formula, symmetry, case, theory, remark, result
MgNi5(100) surface, Cmmm, 10.7 Å slab, WC, -, electronic density of states near the Fermi level (within about 0.2 eV) 1.438 states/eV per atom; electron spin polarization in an energy window around E_F -69.05 %; maximum site-projected spin moment 0.641 μ_B
AuCu4, I4/mmm, -, PBEsol, -, electronic density of states near the Fermi level (within about 0.2 eV) 0.286 states/eV per atom
PdAu2Zn6, C2/m, -, LDA, -, electronic density of states near the Fermi level (within about 0.2 eV) 0.206 states/eV per atom
WAl, -, "thin film exposing the (001) face, ~12 Å slab cut parallel to {100} of the cubic parent structure, with Cu occupying the outermost Al sites", r2SCAN, -, electronic density of states near the Fermi level (within about 0.2 eV) 1.000 states/eV per atom
Rb2NbF2Br4(110) surface, C2/m, 11.9 Å slab, WC, "doubtful: a missing or small moment may come from starting with too little spin, or none", electronic density of states near the Fermi level (within about 0.2 eV) 0.529 states/eV per atom
CaMgIn(001) surface, Pnma, 8.7 Å slab, PBEsol, -, electronic density of states near the Fermi level (within about 0.2 eV) 0.876 states/eV per atom
LiC6, P6/mmm, "(10-10) surface, 7.5 Å film", r2SCAN, -, electronic density of states near the Fermi level (within about 0.2 eV) 0.272 states/eV per atom
Cs2RbNbOF5(100) surface, I4mm, 6.6 Å slab, PBEsol, "doubtful: the average over energy may be far from the value at the Fermi level itself, and can even change the other way", electronic density of states near the Fermi level (within about 0.2 eV) 0.731 states/eV per atom
BaAgZn2(11-20) surface, R3m, 6.7 Å slab, r2SCAN, -, electronic density of states near the Fermi level (within about 0.2 eV) 0.449 states/eV per atom
Hf3CSb, Cmcm, "(100) surface, 3.5 Å film", r2SCAN, -, electronic density of states near the Fermi level (within about 0.2 eV) 0.714 states/eV per atom
La3Pd6Zn2Al, -, "thin film exposing the (10-10) face, about 10 Å thick, orientation given in the ordered crystal's axes, with cerium in place of the outermost lanthanum", PBEsol, "doubtful: the cells may differ in a second way, such as a distortion that only some of them made, so their differences needn't come from the stated change", electronic density of states near the Fermi level (within about 0.2 eV) 1.158 states/eV per atom
Ti3NSe(110) surface, Cmcm, 9.2 Å slab, HSE06, -, electronic density of states near the Fermi level (within about 0.2 eV) 0.399 states/eV per atom
Au6AgSn8, R-3, "(10-11) surface, 13.1 Å film", PBEsol, doubtful, electronic density of states near the Fermi level (within about 0.2 eV) 0.393 states/eV per atom
Mg2Pd3Sn, P-3m1, -, PBEsol, -, electronic density of states near the Fermi level (within about 0.2 eV) 0.346 states/eV per atom; isotropic shear modulus μ (Hill approximation) 38.02 GPa; E_VRH 103.3 GPa; stiffness matrix element C11 196.2 GPa; stiffness matrix element C12 93.05 GPa; stiffness matrix element C13 73.81 GPa
Mg3YSc3, P63/m, "(0001) surface, 5.2 Å film", HSE03, -, electronic density of states near the Fermi level (within about 0.2 eV) 1.632 states/eV per atom
Zr3Cu4Al2(110) surface, C2/m, 7.6 Å slab, LDA, -, electronic density of states near the Fermi level (within about 0.2 eV) 1.022 states/eV per atom
ZnAl3(010) surface, C2/m, 8.4 Å slab, WC, -, electronic density of states near the Fermi level (within about 0.2 eV) 0.419 states/eV per atom
LaPdP, P63/mmc, "(11-20) surface, 6.3 Å film", PBEsol, -, electronic density of states near the Fermi level (within about 0.2 eV) 0.191 states/eV per atom
IrB2 (iridium diboride), Pmmn, "(001) surface plane, 8.0 Å slab", LDA, -, electronic density of states near the Fermi level (within about 0.2 eV) 0.398 states/eV per atom
La2PtPd(11-20) surface, R-3m, 6.3 Å slab, r²SCAN+SOC, -, electronic density of states near the Fermi level (within about 0.2 eV) 0.624 states/eV per atom
Pt4Cu3Al3, P3m1, -, r²SCAN+SOC, -, electronic density of states near the Fermi level (within about 0.2 eV) 0.370 states/eV per atom
SrScPd2Al(100) surface, I-4m2, 4.3 Å slab, r²SCAN+D3(BJ)-ATM, -, electronic density of states near the Fermi level (within about 0.2 eV) 0.840 states/eV per atom
Fe8Co2Si(100) surface, C2/m, 13.7 Å slab, HISS, -, electronic density of states near the Fermi level (within about 0.2 eV) 0.195 states/eV per atom; electron spin polarization in an energy window around E_F 14.38 %; maximum site-projected spin moment 3.282 μ_B
TaRhAl2(110) surface, P4/mmm, 8.3 Å slab, PBEsol, -, electronic density of states near the Fermi level (within about 0.2 eV) 0.545 states/eV per atom